Q: What does LDA give for Y-substituted GaN in the layered hexagonal phase, kept flat, with Y at 41.7% cation-site occupancy (stress-free, one quasi-random Ga28Y20N48 cell) (remark: not checked against measurements)?
A: The a-axis length is 3.590 angstrom and the c-axis lattice parameter is 4.714 angstrom.

Task: estimate the r2SCAN-D4//ωB97X-D3(BJ) result for the gas-phase dissociative ionization e⁻ + Hf(OMe)4(OH2) → Hf(OMe)3(OH2) + OCH3⁺ (rearranged) + 2 e⁻ (remark: not checked against measurements).
Answer: 0 K thermochemical threshold energy 12.36 eV